Computed values

We ran rev-vdW-DF2 on the (001) surface of HfTiO4 (C2/m) (14.5 Å film) and found that its EA is 4.18 eV.

When the (111) surface of Mg3Sc (Pm-3m) (10.3 Å film) is calculated with DFT-PBE, the vacuum work function is 3.09 eV.

We ran PBE+D4 on a neutral Ga vacancy (site 2 of 7) in InGa7Se8 (P1) (32-atom cell) (remark: doubtful) and found that its total magnetic moment per cell is 0.186 μ_B and its highest spin magnetic moment among all atomic sites is 0.029 μ_B.

We ran rev-vdW-DF2 on α-Bi2Te3 (remark: doubtful: the gap is so narrow that the bands may be inverted) and found that its conduction-band effective mass is 0.09 mₑ. Experimentally, Bi2Te3 (R-3m) has an electron mass of 0.58 m_e (tetradymite, density-of-states).